Computed values

Formula	System	Method	Remark	Result
methylated amorphous SiO2 (a model of SiOCH), with 2.8 Si-CH3 and 1.4 OH per nm²	tricarbonyl(trimethylenemethane)ruthenium adsorbed on a full inhibitor layer of acetic acid (bound by AcOH + OH* → C2H3O2* + H2O; 0.7 per nm²), 1.45 nm² cell	ωB97M-V//r2SCAN+rVV10	not checked against measurements; one patch of a glass that a learned potential made; the slab may have a lower form	molecular adsorption energy (negative if bound) -0.56 eV
gas-phase dissociative electron attachment e⁻ + Si(OMe)3(O2CH) → Si(OMe)2(O2CH) + OCH3⁻	-	PBE0-D3(BJ)//ωB97X-D3(BJ)	not checked against measurements	thermochemical threshold energy at 0 K 3.36 eV
(100)-cut slab of θ-Al2O3 (C2/m) with 6 cationic layers and vacuum on both sides	Miller indices referred to a 11.8 × 2.9 × 5.6 Å cell, 2×1 surface cell, 2 H2O adsorbed per 33 Å² cell on each surface	r2SCAN+rVV10	not checked against measurements; sensitive to the arrangement of H	magnitude of the difference between its faces' vacuum levels 0.00 eV; change in ionisation energy from the bare film (from the bulk band edge, mean of both faces) -1.00 eV
Ir substituting for Ta in amorphous TaC	avg. over sites	RPBE on r2SCAN geometries	not checked against measurements; a learned potential made the glass	substitution energy (against bulk Ir and bulk Ta) 1.83 eV
β-Si3N4(0001) with 6.0 NH2 and 6.0 NH per nm²	reaction N-SiH3* + H → N-SiH2* + H2 (hydrogen abstraction by a radical; following N-H* + SiH3(NiPr2) → N-SiH3* + HNiPr2; the grafted Si is bonded to one NH of the surface), 1.50 nm² cell	ωB97M-V//r2SCAN+rVV10	not checked against measurements	reaction energy (from the separated reactants to the separated products) -0.55 eV; reaction energy (from the separated reactants to the adsorbed products, before desorption) -0.60 eV; desorption energy of the gaseous product 0.05 eV
the aqueous cleavage of the Si-Si bond of SiHF2-SiH3 (a cluster model of silicon) by HF	3 further explicit waters, etchant at 1 mol/L, associative path	ωB97M-V/C-PCM//B3LYP-D4	this method missed its lab check	Gibbs energy barrier at 25 °C (largest rise from the reactants or any minimum reached first) 88.5 kJ/mol; log10 of the Eyring rate per bond in s⁻¹ (25 °C, 1 mol/L of etchant) -2.7
the reaction CH3C(C)CH3* → CH3C(C)CH2* + H* on Si-terminated TaSi2(10-12)	-	r2SCAN+rVV10//rev-vdW-DF2	not checked against measurements; the surface itself rearranges	reaction energy (each species adsorbed separately) -0.38 eV
low-density a-InGaZnO4 model with ρ = 5.53 g·cm⁻³	H atom (neighbours Zn at 1.63 Å (which has 3 O), Zn at 1.71 Å (3 O); nearest O at 2.60 and 2.69 Å) at interstitial H (charge -1; as H on metal; nearest metals Zn at 1.6 Å, Zn at 1.7 Å, Zn at 2.5 Å, Zn at 2.9 Å and Zn at 3.1 Å)	LAK on r2SCAN geometries	such values missed their lab check, which had only other elements; a learned potential made the glass; usually not the lowest form at this charge; includes a lasting rearrangement of the glass	quadrupole coupling C_Q of ²H 0.054 MHz; field-gradient asymmetry η 0.71